an O vacancy near the interface of SiO2 on Si0.75Ge0.25(110) strained to Si, 2.6 Å into the amorphous SiO2 from interface 2, at a site bonded to 2 Si; HSE (remark: one site in one model; one charge is only metastable; the carrier is trapped on other atoms nearby; its rebonding leaves an atom further out short of a bond; this method missed its lab check); transition level above valence band of Si0.75Ge0.25 (+1/0) -1.31 eV; transition level below conduction band of Si0.75Ge0.25 (+1/0) 2.20 eV; transition level above valence band of amorphous SiO2 (+1/0) 2.56 eV; transition level below conduction band of amorphous SiO2 (+1/0) 4.92 eV